First-principles data

- CsTaAs2O8 (space group C2/m): GGA-PBEsol atomic volume 18.0 Å^3/atom